Simulation summary

As measured, the interface of Si with LaAlO3 has a valence band offset of 3.2 eV (Si's edge is the higher, film, XPS). When the interface between amorphous AlLaO₃ and Si(001) is calculated with r2SCAN with dielectric-dependent hybrid r2SCAN band edges (remark: a learned potential made the glass; this method failed its lab check), the hole barrier is 3.20 eV and the photoemission threshold is 3.06 eV.

We ran r2SCAN with HSE06 band edges on a Ta₃Zr gate electrode on amorphous HfO₂ (remark: a learned potential made the glass; doubtful) and found that its hole barrier is 4.32 eV.

When a crystalline Mo₃WC₄ gate electrode on amorphous Al₂O₃, interfacial oxygen 2 nm⁻² is calculated with r2SCAN with HSE06 band edges (remark: a learned potential made the glass; doubtful), the hole barrier is 3.189 eV.

We ran r2SCAN with HSE06 band edges on a crystalline NiRe gate electrode on amorphous ZrO₂, interfacial oxygen 7 nm⁻² (remark: a learned potential made the glass; doubtful) and found that its hole barrier is 2.92 eV.

We ran r2SCAN+rVV10 with HSE06 band edges on tetragonal CrO₂(110)/cubic PbS(100) (remark: this method failed a lab check: a barrier's change between two metals on one substrate) and found that its hole barrier is -0.11 eV.

When a largely disordered BaMo gate electrode on amorphous ZrO₂ is calculated with r2SCAN with HSE06 band edges (remark: a learned potential made the glass; doubtful), the hole barrier is 4.367 eV.

When the interface between amorphous Hf₀.₈Sc₀.₂O₁.₃₈N₀.₃₅ and GaN is calculated with r2SCAN with hybrid band edges (remark: a learned potential made the glass), the hole barrier is 0.328 eV.

When a crystalline Zr gate electrode on amorphous ZrO₂, interfacial oxygen 7 nm⁻² is calculated with r2SCAN with HSE06 band edges (remark: a learned potential made the glass; doubtful), the hole barrier is 4.295 eV.

We ran r2SCAN with hybrid band edges on the interface between amorphous GaO₁.₀₉N₀.₂₇ and GaN (remark: a learned potential made the glass) and found that its hole barrier is 0.302 eV.

We ran r2SCAN with HSE06 band edges on CoTc on amorphous HfO2 (remark: a learned potential made the glass; doubtful) and found that its hole barrier is 3.66 eV.

When a crystalline W₃MoC₄ gate electrode on amorphous HfO₂, interfacial oxygen 2 nm⁻² is calculated with r2SCAN with HSE06 band edges (remark: a learned potential made the glass; doubtful), the hole barrier is 3.403 eV.

When a crystalline MoNi gate electrode on amorphous Al₂O₃, interfacial oxygen 2 nm⁻² is calculated with r2SCAN with HSE06 band edges (remark: a learned potential made the glass; doubtful), the hole barrier is 3.954 eV.

When the interface between amorphous La₀.₆Hf₀.₄O₁.₇ and 4H-SiC is calculated with r2SCAN with hybrid band edges (remark: a learned potential made the glass), the hole barrier is 2.071 eV.

When Zn3Y on amorphous SiO2 is calculated with r2SCAN with HSE06 band edges (remark: a learned potential made the glass; doubtful), the hole barrier is 5.663 eV.

When the Cu₃Au(111)/PbI₂ monolayer junction is calculated with r2SCAN+rVV10 with HSE06 band edges (remark: this method failed a lab check: a barrier's change between two contacts, against spectra), the hole barrier is 2.604 eV.

We ran r2SCAN with hybrid band edges on the interface between amorphous Ca₀.₇Si₀.₃O₁.₃ and GaN (remark: a learned potential made the glass) and found that its hole barrier is 0.871 eV.

When the interface between amorphous Hf₀.₈Mg₀.₂O₁.₈ and GaN is calculated with r2SCAN with hybrid band edges (remark: a learned potential made the glass), the hole barrier is 1.065 eV.

We ran r2SCAN with HSE06 band edges on a crystalline Nb₃VN₄ gate electrode on amorphous ZrO₂, interfacial oxygen 2 nm⁻² (remark: a learned potential made the glass; doubtful) and found that its hole barrier is 3.762 eV.

When monolayer BiOBr on Ti(0001) is calculated with r2SCAN+rVV10 with HSE06 band edges (remark: the sheet didn't stay whole; this method failed a lab check: a barrier's change between two contacts, against spectra), the hole barrier is 2.915 eV.

We ran r2SCAN+rVV10 with HSE06 band edges on C49 ZrSi₂(010)/eulytine-type Bi₄Ge₃O₁₂(100) (remark: this method failed a lab check: a barrier's change between two metals on one substrate) and found that its hole barrier is 2.82 eV.

When a crystalline Nb₃ZrC₄ gate electrode on amorphous ZrO₂, interfacial oxygen 4.5 nm⁻² is calculated with r2SCAN with HSE06 band edges (remark: a learned potential made the glass; doubtful), the hole barrier is 4.132 eV.

When the interface between amorphous Si₀.₈Al₀.₂O₁.₃₈N₀.₃₅ and 4H-SiC is calculated with r2SCAN with hybrid band edges (remark: a learned potential made the glass), the hole barrier is 2.075 eV.

We ran r2SCAN with HSE06 band edges on a crystalline IrPt gate electrode on amorphous ZrO₂, interfacial oxygen 7 nm⁻² (remark: a learned potential made the glass; doubtful) and found that its hole barrier is 1.68 eV.

We ran r2SCAN with HSE06 band edges on a V₃Mo gate electrode on amorphous ZrO₂ (remark: a learned potential made the glass; doubtful) and found that its hole barrier is 3.947 eV.